Simulation summary

We ran RPBE//r2SCAN+rVV10 on a neutral S atom on Si's site in Cl/Si(110) (1.25 nm² cell) (remark: r2SCAN+rVV10 missed its lab check; includes a rearrangement of the surface; includes the strain of a crowded layer; the dopant has lost some of that site's bonds) and found that its segregation energy from the sixth atomic layer to the third atomic layer, negative if favourable is -0.09 eV.